Simulation summary

GaAs, substitutional Si on the As site neighboring an As vacancy (Si_As–V_As), charge +1, spin 1/2, about Cs symmetry, nucleus: As with 4 Ga at 2.45 to 2.48 Å, 2.46 Å from the atom with the most spin, mean of 2 alike by DD-PBE0 on HSE06 geometries (remark: this charge is never the stable one) -> ⁷⁵As NQCC 28.6 MHz, Voronoi spin population of the atom 0.039 electrons